DFT results

r2SCAN meta-GGA predicts that a Zn atom (bonded to 4 O; 2.81 Å from the defect) at interstitial H (charge -1; as a hydroxyl; nearest metals Zn at 2.5 Å, Zn at 2.5 Å, In at 2.7 Å, Zn at 2.7 Å and Zn at 2.8 Å) in amorphous indium gallium zinc oxide with an atomic ratio of In:Ga:Zn = 1:1:4 (remark: not checked against measurements; a learned potential made the glass; metals trap two of the electrons, and in HSE06 such forms are almost never as stable as charge +1; includes a lasting rearrangement of the glass; without the cell's charged background, about 0.2 eV higher per unit of positive charge; with the core hole its sign may differ) has an initial-state zinc 1s core-electron binding energy minus its mean value in the film without defects of -0.16 eV and a Zn 1s binding energy shift in the initial-state approximation, relative to the same atom without the defect of -0.33 eV. DD-PBE0 on HSE06 geometries predicts that the V(B)-Si(B) complex in hexagonal boron nitride (at the measured lattice, charge -1, spin 1/2, about C1 symmetry, nucleus: Si with 4 N at 1.64 to 1.92 Å, part of the defect, 4.01 Å from the atom with the most spin) (remark: the isotropic part lacks core polarization) has a ²⁹Si Fermi contact term of 0.52 MHz and an axial component b of the ²⁹Si hyperfine tensor (A∥ = a + 2b) of 0.31 MHz. GGA-PBEsol gives F solute at the (21-31) twin boundary in hexagonal close-packed Ru (area per solute atom of 0.93 nm²) (remark: only its sign in r2SCAN was checked against measurements) a Δ(2γ_int) per solute atom in the Rice-Wang model, solute in the as-cleaved position (negative = embrittling) of -3.29 eV. PBE0-D3(BJ)//ωB97X-D3(BJ) gives the gas-phase ligand exchange SiH2(CH3)(N(CH3)2) + Al(CH3)3 → SiH(CH3)2(N(CH3)2) + AlH(CH3)2 (remark: not checked against measurements) an enthalpy change from reactants to products at 298 K of -3.4 kJ mol⁻¹. harmonic transition-state theory on RPBE//rev-vdW-DF2 predicts that the surface reaction Al(CH3)2Cl2* + Cu* → Al(CH3)Cl2* + Cu(CH3)* on θ-CuAl2(101) with a mixed Al/Cu surface termination (remark: a lower path, on which other bonds change too, may exist) has a common logarithm of the rate constant of the forward reaction in s⁻¹ per site, at 200 °C and unit coverages of 2.6, a common logarithm of the rate constant of the forward reaction in s⁻¹ per site, at 300 °C and unit coverages of 4.4, a common logarithm of the rate constant of the forward reaction in s⁻¹ per site, at 400 °C and unit coverages of 5.7 and a log10 of the reverse rate constant in s⁻¹ at 300 °C, per site at unit coverages of 5.8. r²SCAN+rVV10 with PBEsol's Born charges and ε∞ gives perovskite SrTiO3 with 6 Ba for Sr and 6 Zr for Ti in 8 formula units (one quasi-random cell, stress-free, space group Cm, pseudocubic axes a ≤ b ≤ c, single domain at 0 K and fixed strain) (remark: this method missed its lab check; the cell is polar, so this may be a frozen ferroelectric's response; omits the quantum motion that keeps real SrTiO3 non-polar) an average static dielectric constant of 65.8, a static k-value in the a direction of 77.6, a static permittivity ε_b of 77.6 and a static permittivity parallel to the c axis of 42.3. LAK ΔSCF on r²SCAN geometries predicts that an O atom (neighbours Ga at 1.87 Å (which has 4 O), Ga at 1.89 Å (4 O), Zn at 2.10 Å (4 O); 2.52 Å from the defect) at an O vacancy with one H 3.9 Å away (charge -1; as H on metal; the missing O was bonded to 2 Ga and 1 Zn; the metals nearest to the vacant site are Zn at 1.2 Å, Ga at 1.8 Å, Ga at 2.2 Å, Zn at 3.1 Å and Zn at 3.6 Å) in amorphous indium gallium zinc oxide with an atomic ratio of In:Ga:Zn = 1:3:2 (remark: not checked against measurements; a learned potential made the glass; metals trap two of the electrons, and in HSE06 such forms are almost never as stable as charge +1; includes a lasting rearrangement of the glass; without the cell's charged background, about 0.2 eV higher per unit of positive charge) has a ΔE_B(O 1s) with respect to the pristine-film O average of 0.19 eV. PBEsol on HSE06 geometries gives Mg on Si's site next to interstitial O in 4H-SiC (P63mc) (4H polytype, charge -1, spin 1/2, on the quasi-cubic site of Si, about Cs symmetry, nucleus: Si with 4 C at 1.85 to 1.89 Å, 4.46 Å from the atom with the most spin, mean of 2 alike) (remark: the isotropic part lacks core polarization) a ²⁹Si Fermi contact term of -13.2 MHz and an axial component b of the ²⁹Si hyperfine tensor (A∥ = a + 2b) of -1.61 MHz. r2SCAN meta-GGA predicts that the Ti-C pair (Ti on Co's site and interstitial C) in Co (Fm-3m) (108-site supercell, 3.92 Å apart, sharing 1 host neighbour, C beside 6 Co) has a nearest C–Co separation of 1.85 angstrom. DD-PBE0 on HSE06 geometries predicts that the Mg(Al) defect in theta-aluminum oxide (#12) (charge state 0, total spin 1/2, Al site with CN = 6 (avg. Al–O 1.93 Å), point group ≈ C1) (remark: HSE06, which gave the structure, may spread the hole too far) has a sum of Al atomic spin populations of -0.01 electrons, a sum of Mg atomic spin populations of 0.00 electrons and a sum of O atomic spin populations of 1.02 electrons. PBEsol ΔSCF on r²SCAN geometries predicts that an O atom (bonded to 3 Hf at 2.01 to 2.20 Å; 3.1 Å from the defect's centre; 4.3 Å into the amorphous HfO2 from the electrode's outer plane) at interstitial N (2.2 Å into the amorphous HfO2 from the electrode's outer plane) in a stack of a-HfO2 between two TiN(001) contacts (remark: atoms' shifts narrowly missed their lab check; one small model of the interface; the stack has a lower, rebuilt form; includes a wider rearrangement of the stack; the shift's zero is unsure by a few tenths of an eV) has a ΔE_B(O 1s) relative to the mean E_B 3 to 5.5 Å from the metal in amorphous HfO2 without the defect of -0.86 eV, an initial-state contribution to the O 1s core-level shift relative to the average line 3 to 5.5 Å from the metal in defect-free amorphous HfO2 of -0.92 eV and an O 1s final-state shift relative to the mean line of defect-free amorphous HfO2 between 3 and 5.5 Å from the metal of 0.06 eV. HSE06 hybrid DFT predicts that interstitial Zn in rock-salt PbSe (Fm-3m) (with the pure elements as reservoirs) (remark: a lower state may be missing; not checked against measurements) has a ΔH_f (E_F = E_VBM + E_g/2) of 0.42 eV, a stable charge state q at midgap E_F of 2 e and a defect formation energy at the valence band maximum (q = +2) of -0.30 eV. r²SCAN-D4//ωB97X-D3(BJ) gives the gas-phase reaction Hf(CH3)2Cp2 + SiCl(OSiH3)3 → Hf(CH3)2CpCl + Si(OSiH3)3(cyclo[CHCHCHCHCH]) (second reactant: a molecular model of a chloride; surface modeled: silica) (remark: not checked against measurements) a 298 K enthalpy of the transition structure for elementary step 1 of 2 on the singlet PES relative to infinitely separated reactants of 145.6 kJ mol⁻¹. r²SCAN ΔSCF on r²SCAN+rVV10 geometries predicts that a surface N atom (bonded to 2 H and Ga, and to Hf of the adsorbate; 0.1 Å above the adsorbate-free surface's top heavy atom; one of 2 alike) beside intact adsorbed HfCl4 on GaN(10-10) with one NH2 on each surface Ga atom and one H on each surface N atom (surface coverage 1.01 nm⁻²) (remark: its lab check passed, but had no case like this) has a N 1s binding energy (referenced to the vacuum level of the adsorbate-free surface, calibrated to one measured line) of 402.69 eV, a ΔE_B(N 1s) relative to the substrate line of 1.62 eV, a N 1s initial-state shift vs. the substrate line of 0.34 eV and a screening component of the substrate-referenced nitrogen 1s binding-energy shift of 1.28 eV. r²SCAN+rVV10//rev-vdW-DF2 gives an adsorbed hydrogen atom on an iridium (211) surface already bearing 2.2 acetylacetonate groups per square nanometer (1.82 nm² cell, acac: acetylacetonate) (remark: the same calculation in rev-vdW-DF2 missed its lab check on clean surfaces) a ΔE_form, H2(g) reference of -0.63 eV. r²SCAN on HSE06 geometries predicts that the P(Si)-P(Si) complex in hafnon (hafnium silicate) (charge +1, spin 1/2, about C1 symmetry, nucleus: P with 4 O at 1.54 Å, part of the defect, 3.47 Å from the atom with the most spin) (remark: this charge is never the stable one) has a spin density integrated over the atom's Voronoi cell of 0.002 electrons. r²SCAN on r²SCAN+rVV10 geometries gives an unsupported 6-cation-layer ZrO2 (101) slab cleaved from the tetragonal P42/nmc phase (1 Nb on Zr sites and 1 N on O sites per 45 Å² cell, outermost cation layer, unterminated, Miller indices referred to a 3.6 × 3.6 × 5.2 Å cell) (remark: the same calculation in r2SCAN+rVV10 missed its lab check) an E_seg (vs. film center, < 0 favorable) of -0.257 eV per Nb. RPBE//r²SCAN+rVV10 gives the reaction SiH(NMe2)3 → SiH(NMe2)2* + NMe2* (dissociative adsorption) on bare β-Si3N4(0001) (A_cell = 1.50 nm²) (remark: not checked against measurements) an adsorption energy E_ads of the reactant (negative = exothermic) of -0.75 eV, an E(product) − E(separated reactants) of -0.42 eV and a ΔE_rxn relative to the separated reactants, best site found of -2.27 eV. HSE06 hybrid DFT predicts that the Rh(Ti) defect in tetragonal STO (#140) (total spin moment of 1 μB in the 0 charge state and 0 μB in the -1 charge state) (remark: depends on the cell's size; may include a distortion of the host itself) has an acceptor level (-/0) above E_v of 1.27 eV and an acceptor level (-/0) below E_c of 2.09 eV. r²SCAN+rVV10 gives EtSH adsorbed on bare Au(111) (coverage 0.86 per nm², intact) (remark: the real surface's reconstruction is left out) a Bader net charge on the adsorbed molecule or its fragments of 0.22 e and a ΔΦ_ads of -0.89 eV. HSE06 on r²SCAN+rVV10 geometries predicts that a free-standing (0001) film of 2 cation layers cut from wurtzite (P63mc) AlN (2×2 cell, with 3 × (OH⁻ added on the positive face and H⁺ added on the negative face) per 33 Å² cell) (remark: this method missed its lab check; it may have no barrier to the lower form; sensitive to the arrangement of H; only metastable; the k-mesh can miss a band edge) has a bulk-based ionization potential (IP) of the positive polar face of 7.54 eV and a bulk-referenced ionization potential of the negatively polarized surface of 5.32 eV. ωB97M-V/C-PCM//B3LYP-D4 gives H3PO4-promoted Si–O hydrolysis in water of Si(CH3)F2-OSiH3 (a cluster model of low-k organosilicate glass) (3 extra explicit H2O, [etchant] = 1 M, associative pathway) (remark: this method missed its lab check; the change with temperature is unreliable) a log10(k_Eyring/s⁻¹) per bond at 80 °C with 1 mol/L etchant of 1.9 and a log10(k_Eyring/s⁻¹) per bond at 160 °C with 1 mol/L etchant of 2.0. r2SCAN meta-GGA gives the W(Hf)-La(Hf) complex in HZO (#7) (chemically ordered alloy, most stable configuration at every charge state) (remark: the supercell may bias an open shell's anisotropy; not checked against measurements) a rate of change of formation energy with (001) in-plane biaxial tensile strain at charge 0 of -181 meV/% and a strain derivative of the defect formation energy under uniaxial tension along [100], charge state 0 of -49 meV/%. LC-ωPBE predicts that an O vacancy near the interface of SiO2 on Si(110) (2.6 Å into the amorphous SiO2 from interface 1, total charge 0, reaction: Si-Si + a free H atom → Si• + H-Si, or a bridge of H) (remark: one path at one site in one model; not checked against measurements) has an activation barrier in the forward direction of 1.88 eV, an activation energy of the reverse reaction of 3.13 eV and a reaction energy ΔE_r (E_FS − E_IS) of -1.25 eV.